Formula	Space group	Functional	Volume [Å³ per atom]
trigonal Cr₃TeSe₈	No. 164	rev-vdW-DF2	21.7